Computed values

ZrTaIr2 [P4/mmm], Au substituting for Ir, 1 in 16 / rMS-RPBEl / density of states within about 0.4 eV of the Fermi energy: 0.725 states/eV per atom
Ag3Al (001) [C2/c, monoclinic], 7.0 Å film / DFT-HSE06 (remark: doubtful) / WF: 4.59 eV